DFT results

* OH-terminated amorphous SiO2 (4.1 OH nm⁻²), isopropoxodimethylaluminium adsorbed on a full inhibitor layer of bis(dimethylamino)dimethylsilane (bound by SiMe2(NMe2)2 + H* → SiC4H12N* + C2H7N; 2.1 per nm²), supercell area of 1.45 nm²: transition-state theory on optB88-vdW//r2SCAN+rVV10 (remark: not checked against measurements; one patch of a glass that a learned potential made; the slab has a lower form; with estimated vibrations) E_a(molecular desorption, 250 °C) in the Arrhenius rate law 1.36 eV, log10 k_des (k_des in s⁻¹) for desorption of the intact molecule at 150 °C 4.4, log10 k_des (k_des in s⁻¹) for desorption of the intact molecule at 250 °C 7.5, log10 k_des (k_des in s⁻¹) for desorption of the intact molecule at 350 °C 9.6
* OH-terminated amorphous Al2O3 (7.2 OH nm⁻²), MoO2Br2 adsorbed on a full inhibitor layer of (dimethylamino)trimethylsilane (bound by SiMe3(NMe2) + H* → SiC3H9* + C2H7N; 2.7 per nm²), less one molecule per cell,, supercell area of 1.11 nm²: transition-state theory on ωB97M-V//r2SCAN+rVV10 (remark: not checked against measurements; one patch of a glass that a learned potential made; the slab has a lower form; with estimated vibrations) E_a(molecular desorption, 400 °C) in the Arrhenius rate law 1.43 eV, log10 k_des (k_des in s⁻¹) for desorption of the intact molecule at 250 °C 3.6, log10 k_des (k_des in s⁻¹) for desorption of the intact molecule at 400 °C 6.7, log10 k_des (k_des in s⁻¹) for desorption of the intact molecule at 550 °C 8.6
* amorphous Si3N4 with 4.3 NH2 and 4.3 NH per nm², bis(cyclopentadienyl)dihydridomolybdenum adsorbed, 1.16 nm² cell: transition-state theory on optB88-vdW//r2SCAN+rVV10 (remark: not checked against measurements; one patch of a glass that a learned potential made; the slab has a lower form) E_a(molecular desorption, 250 °C) in the Arrhenius rate law 0.84 eV, log10 k_des (k_des in s⁻¹) for desorption of the intact molecule at 150 °C 7.1, log10 k_des (k_des in s⁻¹) for desorption of the intact molecule at 250 °C 9.1, log10 k_des (k_des in s⁻¹) for desorption of the intact molecule at 350 °C 10.4, log10 k_des (k_des in s⁻¹) for desorption of the intact molecule at 450 °C 11.3
* pristine Ru(0001), 3-hexyne adsorbed, supercell area of 1.01 nm²: transition-state theory on optB88-vdW//r2SCAN+rVV10 (remark: not checked against measurements) E_a(molecular desorption, 250 °C) in the Arrhenius rate law 3.03 eV, log10 k_des (k_des in s⁻¹) for desorption of the intact molecule at 150 °C -17.3, log10 k_des (k_des in s⁻¹) for desorption of the intact molecule at 250 °C -10.4, log10 k_des (k_des in s⁻¹) for desorption of the intact molecule at 350 °C -5.7, log10 k_des (k_des in s⁻¹) for desorption of the intact molecule at 450 °C -2.4
* clean TiN(100), MoO2Cl2 adsorbed on a full inhibitor layer of bis(dimethylamino)dimethylsilane (bound by SiMe2(NMe2)2 → SiC4H12N* + C2H6N*; 1.1 per nm²), less one molecule per cell,, supercell area of 1.78 nm²: transition-state theory on r2SCAN+rVV10 (remark: not checked against measurements; its electronic state is in doubt; with estimated vibrations) E_a(molecular desorption, 400 °C) in the Arrhenius rate law 5.09 eV, log10 of the prefactor of molecular desorption in s⁻¹ at 400 °C 19.1, log10 k_des (k_des in s⁻¹) for desorption of the intact molecule at 250 °C -30.0, log10 k_des (k_des in s⁻¹) for desorption of the intact molecule at 400 °C -19.0, log10 k_des (k_des in s⁻¹) for desorption of the intact molecule at 550 °C -12.1
* bare Mo(110), bis(acetylacetonato)dioxomolybdenum adsorbed, 1.54 nm² cell: transition-state theory on r2SCAN+rVV10 (remark: the adsorbed molecule has a nearly broken bond) E_a(molecular desorption, 250 °C) in the Arrhenius rate law 6.33 eV, log10 of the prefactor of molecular desorption in s⁻¹ at 250 °C 22.5, log10 k_des (k_des in s⁻¹) for desorption of the intact molecule at 150 °C -52.9, log10 k_des (k_des in s⁻¹) for desorption of the intact molecule at 250 °C -38.5, log10 k_des (k_des in s⁻¹) for desorption of the intact molecule at 350 °C -28.7, log10 k_des (k_des in s⁻¹) for desorption of the intact molecule at 450 °C -21.7
* bare Co(0001), bis(cyclopentadienyl)cobalt adsorbed on a full inhibitor layer of (dimethylamino)trimethylsilane (bound by SiMe3(NMe2) → SiC5H14N* + ½ H2; 2.0 per nm²), less one molecule per cell,, 1.47 nm² cell: transition-state theory on r2SCAN+rVV10 (remark: not checked against measurements; with estimated vibrations) E_a(molecular desorption, 250 °C) in the Arrhenius rate law 1.03 eV, log10 of the prefactor of molecular desorption in s⁻¹ at 250 °C 16.5, log10 k_des (k_des in s⁻¹) for desorption of the intact molecule at 150 °C 4.2, log10 k_des (k_des in s⁻¹) for desorption of the intact molecule at 250 °C 6.6, log10 k_des (k_des in s⁻¹) for desorption of the intact molecule at 350 °C 8.2
* OH-terminated amorphous TiO2 (4.1 OH nm⁻²), dimethylbis(methylcyclopentadienyl)hafnium adsorbed, supercell area of 1.46 nm²: transition-state theory on HSE06-D3(BJ)//r2SCAN+rVV10 (remark: not checked against measurements; one patch of a glass that a learned potential made) E_a(molecular desorption, 250 °C) in the Arrhenius rate law 1.40 eV, log10 k_des (k_des in s⁻¹) for desorption of the intact molecule at 150 °C 1.4, log10 k_des (k_des in s⁻¹) for desorption of the intact molecule at 250 °C 4.7, log10 k_des (k_des in s⁻¹) for desorption of the intact molecule at 350 °C 6.8, log10 k_des (k_des in s⁻¹) for desorption of the intact molecule at 450 °C 8.4